[ωB97M-V/SMD//B3LYP-D4 with no outer waters] water-solvated [MoO2(C2H3O2)(OH)(H2O)2] complex, distorted octahedral, singlet, ligand bound by 1 carboxyl O; ligand, in any protonation state: acetate: Wiberg bond order from Mo to the ligand's carboxyl O = 0.48, Wiberg bond order from Mo to oxo = 1.76, Wiberg bond order from Mo to hydroxide = 0.80, lowest Wiberg bond order from Mo to water = 0.18, highest Wiberg bond order from Mo to water = 0.21